{"formula": "MgV2O4", "sg": "I4_1/a", "xc": "r²SCAN+U", "heat of formation [eV atom⁻¹]": -2.70}
{"formula": "AgZnGaSe3", "sg": "Cm", "xc": "HSE06+D3", "heat of formation [eV atom⁻¹]": -0.61}